Q: What does r2SCAN+rVV10 give for a single Mo adatom on Al(111) under 3% of biaxial compression (remark: functionals disagree on its spin)?
A: The nearest-neighbor Al distance at the saddle point of the minimum-barrier hop is 2.41 Å, the z_TS − z_top(clean) for the lowest-barrier hop is 1.75 Å and the unsigned Hirshfeld spin moment of the adatom in the transition state for the easiest hop is 2.44 μ_B.